Simulation summary

DFT-r2SCAN gives ordered GaSc0.5Al1.5N2P (Cm, no. 8) (+2% biaxial strain in (001), no Poisson relaxation) a strain-induced change in total energy of 9.680 meV/atom and an average of the two in-plane principal stresses (tension taken as positive) of 5.305 GPa. DFT-r2SCAN gives Zr2TiPd2Ni2As4 (Pm, no. 6) (-3% equibiaxial strain in (001)) a strain-induced change in total energy of 24.22 meV/atom and an average of the two in-plane principal stresses (tension taken as positive) of -8.006 GPa. PET-OMat-S (machine-learned potential) gives triiron tetraselenide (C2/m, no. 12) (uniaxially strained by -2% along [100]) a strain-induced change in total energy of 1.598 meV/atom and a uniaxial stress (tension positive) of -1.519 GPa. PET-MAD-S 1.6 (machine-learned potential) gives V5Se4 (I4/m) (+2.25% biaxial strain in the (001) plane, other dimensions held) a strain-induced change in total energy of 12.37 meV/atom and an average of the two in-plane principal stresses (tension taken as positive) of 5.239 GPa. MACE-MPA-0+D3(BJ) (machine-learned potential) gives C4H6Cl10Ge4 (P-1) (+1% uniaxial strain along [010], other dimensions held) a strain-induced change in total energy of 0.081 meV/atom and a uniaxial stress (tension positive) of 0.131 GPa. PET-OMAD-S (machine-learned potential) predicts that In4SbSe3 (I4/mmm, no. 139) (+1% biaxial strain in (001), no Poisson relaxation) has a strain-induced change in total energy of 1.989 meV/atom and an average of the two in-plane principal stresses (tension taken as positive) of 1.223 GPa. PET-OMat-S (machine-learned potential) predicts that Y2GaAl4Si (Amm2) (-0.75% biaxial strain in the (001) plane) has a strain-induced change in total energy of 0.712 meV/atom and an average of the two in-plane principal stresses (tension taken as positive) of -0.812 GPa. GFN1-xTB (tight binding) gives Pb4SnSe3Te2 (I4mm) (+2% biaxial strain in the (001) plane, other dimensions held) a strain-induced change in total energy of 18.76 meV/atom and an average of the two in-plane principal stresses (tension taken as positive) of 5.302 GPa. MEAM (force field) gives Pt2Al (Pmma, no. 51) (+1.5% equibiaxial strain in (001)) a strain-induced change in total energy of 7.026 meV/atom and an average of the two in-plane principal stresses (tension taken as positive) of 5.186 GPa. PET-OMAD-S (machine-learned potential) predicts that SrY4Se5 (R-3m) (+1.5% shear strain between [0001] and [1-100]) has a strain-induced change in total energy of 0.989 meV/atom and a shear stress τ of 0.882 GPa. PET-OMAD-S (machine-learned potential) predicts that ordered Ga0.2Al0.8As (I-4m2, no. 119) (+2% [110] uniaxial strain, lateral dimensions fixed) has a strain-induced change in total energy of 2.836 meV/atom and a uniaxial stress (tension positive) of 1.965 GPa. PET-MAD-S 1.6+D3(BJ) (machine-learned potential) predicts that ordered Al0.5Ga0.5NbO4 (Cm, no. 8) (uniaxially strained by +1% along [001]) has a strain-induced change in total energy of 0.809 meV/atom and a uniaxial stress (tension positive) of 2.162 GPa. MACE-MPA-0 (machine-learned potential) predicts that RuFeP4 (P2/m, no. 10) (+1% equibiaxial strain in (001)) has a strain-induced change in total energy of 3.256 meV/atom and an average of the two in-plane principal stresses (tension taken as positive) of 3.728 GPa. rVV10 predicts that C4O2Se4 (P21/c, no. 14) (+1.5% biaxial strain in (010), no Poisson relaxation) has a strain-induced change in total energy of 1.267 meV/atom and an average of the two in-plane principal stresses (tension taken as positive) of 0.668 GPa. PET-MAD-S 1.6 (machine-learned potential) gives Zr7C3N4 (R-3m, no. 166) (uniaxially strained by -1.5% along [11-20]) a strain-induced change in total energy of 3.240 meV/atom and a uniaxial stress (tension positive) of -5.397 GPa. DFT-r2SCAN gives CsCl-type caesium bromide (-1.6% equibiaxial strain in (110)) a strain-induced change in total energy of 2.384 meV/atom and an average of the two in-plane principal stresses (tension taken as positive) of -0.559 GPa. DFT-PBEsol gives Ti3Sn (Pm-3m, no. 221) (-0.8% equibiaxial strain in (001)) a strain-induced change in total energy of 0.425 meV/atom and an average of the two in-plane principal stresses (tension taken as positive) of -0.425 GPa. r²SCAN+SOC gives PtPd2Au (P4/mmm, no. 123) (+2% equibiaxial strain in (001)) (remark: doubtful) a strain-induced change in total energy of 4.793 meV/atom. LAK predicts that hcp aluminium (+5.4% [0001]/[11-20] shear strain) (remark: doubtful: the k-mesh, or the interpolation on it, may be too coarse) has a strain-induced change in total energy of 4.984 meV/atom and a shear stress τ of 1.070 GPa. PET-OMat-S (machine-learned potential) gives TaW3Mo4Ru4Pt4 (Immm) (-3% biaxial strain in the (001) plane) a strain-induced change in total energy of 42.65 meV/atom and an average of the two in-plane principal stresses (tension taken as positive) of -15.67 GPa. rev-vdW-DF2 predicts that Hg3GeO4 (P1, no. 1) (+0.75% equibiaxial strain in (100)) has a strain-induced change in total energy of 0.393 meV/atom and an average of the two in-plane principal stresses (tension taken as positive) of 0.666 GPa. DFT-r2SCAN predicts that BaCu2O2 (I41/amd, no. 141) (+1% equibiaxial strain in (001)) has a strain-induced change in total energy of 0.677 meV/atom and an average of the two in-plane principal stresses (tension taken as positive) of 0.835 GPa. SevenNet-0 (machine-learned potential) predicts that Y2Ni4AlGe3 (P-4m2, no. 115) (uniaxially strained by +3% along [100]) has a strain-induced change in total energy of 3.482 meV/atom and a uniaxial stress (tension positive) of 2.392 GPa. MACE-MPA-0 (machine-learned potential) gives RuCo2Ni2Si10 (R3m, no. 160) (-1.2% equibiaxial strain in (0001)) a strain-induced change in total energy of 2.935 meV/atom and an average of the two in-plane principal stresses (tension taken as positive) of -2.891 GPa.